Calculated properties

We ran r2SCAN on a neutral oxygen monovacancy in Mg2IrO4 (C222_1) (oxygen-rich environment) and found that its E_form is 3.6 eV.

We ran r2SCAN on a neutral scandium monovacancy in CaSc5Pd6 (Cmmm) (scandium-rich environment) and found that its E_form is 2.0 eV.

When a neutral Al vacancy in Ca4Al6O12S (I-43m) (Al-rich) is calculated with r2SCAN, the E_form is 13.2 eV.

When a neutral oxygen monovacancy in ilmenite CdSnO3 (R-3) (oxygen-rich environment) is calculated with r2SCAN, the E_form is 4.0 eV.

We ran r2SCAN on a neutral cobalt monovacancy in Heusler Co2MnGe (cobalt-rich environment) and found that its E_form is 1.2 eV.

When a neutral selenium monovacancy in NaBiSe2 (R-3m) (selenium-rich environment) is calculated with r2SCAN, the E_form is 2.3 eV.

When a neutral Ca vacancy in Ca4Al6O13 (I-43m) (Ca-rich) is calculated with r2SCAN, the E_form is 10.4 eV.

We ran r2SCAN on a neutral copper monovacancy in Cu2BeGeTe4 (I-4) (copper-rich environment) and found that its E_form is 0.2 eV.

When a neutral selenium monovacancy in AgCd2ScSe2S2 (Cm) (selenium-rich environment) is calculated with r²SCAN+rVV10, the E_form is 1.9 eV.

We ran r2SCAN on a neutral yttrium monovacancy in LaY (R3m) (yttrium-rich environment) and found that its E_form is 1.8 eV.

When a neutral oxygen monovacancy in Mg2Mn3O7 (P-1) (oxygen-rich environment) is calculated with r2SCAN, the E_form is 3.1 eV.

We ran r2SCAN on a neutral oxygen monovacancy in spinel LiTi2O4 (Fd-3m) (oxygen-rich environment) and found that its E_form is 6.3 eV.

When a neutral lanthanum monovacancy in LaAuSb2 (P4/nmm) (lanthanum-rich environment) is calculated with r²SCAN+rVV10, the E_form is 5.1 eV.

We ran r2SCAN on a neutral oxygen monovacancy in MgTa2O6 (Pbcn) (oxygen-rich environment) and found that its E_form is 6.5 eV.

We ran r²SCAN+rVV10 on a neutral tellurium monovacancy in sulvanite-type Cu3TaTe4 (tellurium-rich environment) and found that its E_form is 3.9 eV.

We ran r2SCAN on a neutral oxygen monovacancy in galaxite (MnAl2O4) (oxygen-rich environment) and found that its E_form is 6.5 eV.